DFT results

Q: What does DD-RSH-CAM give for Ag at the La position (AgLa) in A-type lanthanum oxide?
A: The displacement of the Ag atom from the lattice site (charge -4) is 0.76 Å.